compound; symmetry; case; functional; minimum S–S separation [angstrom]
Au4 Ca2 O7 S1; C2, monoclinic; two solute atoms far from each other; HSE06; 4.409